Simulation summary

| formula | system | method | remark | result |
|---|---|---|---|---|
| loss of CH3 from Al(CH3CH(CH3)O)(CH3)* to give Al(CH3CH(CH3)O)* and CH3* on the Al-terminated (110) surface of Al3Ti | - | rev-vdW-DF2 | - | Al-C distance in the transition state (breaking bond) 2.51 Å; magnitude of the transition state's imaginary frequency (rigid slab) 49 cm-1; net Bader charge on the adsorbate in the transition state -0.74 e; zero-point correction to the forward barrier -0.03 eV |
| reaction Al(CH3CH(CH2)CH3)2(iPr-amd)* → Al(CH3CH(CH2)CH3)(iPr-amd)* + CH3CH(CH2)CH3* on Al/Ni-terminated NiAl(110) | iPr-amd: N,N'-diisopropylacetamidinate | rev-vdW-DF2 | - | Al-C distance in the transition state (breaking bond) 2.76 Å; magnitude of the transition state's imaginary frequency (rigid slab) 61 cm-1; net Bader charge on the adsorbate in the transition state -0.17 e; zero-point correction to the forward barrier 0.01 eV |
| Al(C2H5)I* → AlI* + C2H5* on Al-terminated θ-CuAl2(001) | - | rev-vdW-DF2 | - | Al-C distance in the transition state (breaking bond) 2.81 Å; magnitude of the transition state's imaginary frequency (rigid slab) 74 cm-1; zero-point correction to the forward barrier -0.03 eV |
| the reaction Al(CH3CH(CH2)CH3)3F* + TaF4* → Al(CH3CH(CH2)CH3)2F* + Ta(CH3CH(CH2)CH3)F4* on Al-terminated Al3Ta(110) | - | rev-vdW-DF2 | the barrier may be too low, as DFT didn't follow the whole path | Al-C distance in the transition state (breaking bond) 2.34 Å; C-Ta distance in the transition state (forming bond) 2.50 Å; magnitude of the transition state's imaginary frequency (rigid slab) 402 cm-1; net Bader charge on the adsorbate in the transition state -2.33 e; zero-point correction to the forward barrier 0.03 eV |
| the reaction Al(C2H5)3Cl* → Al(C2H5)2Cl* + C2H5* on Al/Rh-terminated RhAl(110) | - | rev-vdW-DF2 | - | Al-C distance in the transition state (breaking bond) 3.12 Å; magnitude of the transition state's imaginary frequency (rigid slab) 40 cm-1; net Bader charge on the adsorbate in the transition state -0.29 e; zero-point correction to the forward barrier -0.03 eV |
| Al(C2H5)3I* + ScI2* → Al(C2H5)2I* + Sc(C2H5)I2* step on the (111) surface of Al3Sc with mixed Al/Sc termination | - | rev-vdW-DF2 | the saddle is only one stage's, and another may be higher; DFT didn't follow the whole path | Al-C distance in the transition state (breaking bond) 3.53 Å; C-Sc distance in the transition state (forming bond) 2.23 Å; magnitude of the transition state's imaginary frequency (rigid slab) 37 cm-1; net Bader charge on the adsorbate in the transition state -0.47 e; zero-point correction to the forward barrier -0.04 eV |